According to DFT (PBE), AlCoLa2O6 [P4/mmm, tetragonal] has a volume per atom of 11.1 Å³ per atom.
At the revPBE level, GaN4Y3 [P-43m, cubic] shows a lowest optical phonon frequency at Γ (imaginary shown as negative) of 143.8 1/cm.